Calculated properties

crystal, space group, case, functional, remark, result
Au2AgZn, P4/mmm, -, r2SCAN, -, cell length a 3.022 Å; cell parameter along the c axis 7.231 Å
KCdBi, No. 129, -, LDA, -, K_0 30 GPa
Ta15MoSi8, No. 44, -, r2SCAN, -, cell length a 8.696 Å; cell parameter along the b axis 10.09 Å; cell parameter along the c axis 8.704 Å
CoPd4Al5, No. 123, "(101) slab, thickness t = 11.6 Å", optPBE-vdW, -, magnetization M 0.02 μB/atom
Ba5Ga, No. 123, "(110) slab, thickness t = 5.8 Å", HSE06, doubtful: it includes the strain energy of another functional's geometry, surface energy per unit area 0.31 J m⁻²
LaY2ScO6, No. 8, "(010) slab, thickness t = 5.6 Å", r2SCAN+D3(BJ), -, ionization energy 4.22 eV
HgZn4STe4, No. 160, "(11-20) slab, thickness t = 8.5 Å", r2SCAN, -, calculated smallest direct gap 1.801 eV
VCo2Si3, No. 160, "(11-20) slab, thickness t = 3.7 Å", LDA, -, E_vac − E_F 4.80 eV
Hf2ZrCoCu2Al3, No. 38, "(110) slab, thickness t = 5.6 Å", r2SCAN+rVV10, -, density of states within about 0.2 eV of the Fermi energy 0.750 states/eV per atom
InSnTe, R-3m, "sheet, 1 layer", r2SCAN+D3(BJ), -, ionization energy 4.89 eV
Mg2LaSi2, No. 123, "neutral Si_Mg defect, 40-atom cell, chemical potentials of the pure elements", PBEsol, -, defect formation energy 0.85 eV
PrCu2Si2, No. 139, "(100) slab, thickness t = 6.0 Å", PBEsol, -, magnetization M 0.47 μB/atom
Ba3Mn3Zn3Se8S, P1, middle pair, r2SCAN, not the ground state, total spin moment per cell 30 Bohr magnetons; largest atomic spin magnetic moment 4.604 Bohr magnetons; binding energy E_b of the defect pair (negative for attraction) -0.001 eV
Si4C3Ge, Pmn21, -, PBEsol, -, density of states within about 0.4 eV of the Fermi energy 0.141 states/eV per atom
Al2AsSb, No. 26, "(010) slab, thickness t = 14.4 Å", LDA, -, E_vac − E_CBM 4.31 eV
MoRh2Co, No. 139, "(100) slab, thickness t = 3.8 Å", r2SCAN+rVV10, -, density of states within about 0.2 eV of the Fermi energy 1.059 states/eV per atom; largest atomic spin magnetic moment 2.045 Bohr magnetons
NbSi4C5, I-4m2, "neutral C vacancy (site 3 of 3), 50-atom cell", r2SCAN+D3(BJ)-ATM, -, density of states within about 0.4 eV of the Fermi energy 0.188 states/eV per atom
MoPt, Pmma, -, LDA, -, density of states within about 0.2 eV of the Fermi energy 0.733 states/eV per atom; Fermi velocity averaged over the Fermi surface 3.699 10⁵ m/s
Ti2CrCN2, No. 107, "neutral N_i defect, 30-atom cell, chemical potentials of the pure elements", PBEsol, not the ground state, defect formation energy 2.15 eV
LiUN2, No. 141, "(001) slab, thickness t = 8.3 Å", SevenNet-l3i5 (machine-learned potential), -, surface energy per unit area 0.69 J m⁻²
CdInAsS, No. 160, "Zn_Cd defect, on 1 of 7 sublattice sites", PBEsol, -, substitution energy E_sub -0.06 eV
CuAuSn, No. 139, "Ga_Au defect, on 1 of 10 sublattice sites", AM05, -, density of states within about 0.4 eV of the Fermi energy 0.315 states/eV per atom
Rh3Cu, No. 187, "neutral V_Rh defect (next to 12 Rh), copper-rich, 36 atoms/cell", r2SCAN, -, defect formation energy 1.53 eV
Cd5STe3Se, No. 6, -, LDA, doubtful: it includes the strain energy of another functional's geometry, formation energy referenced to the Cm phases of Cd5STe4 and Cd5SSe4 7.382 meV/atom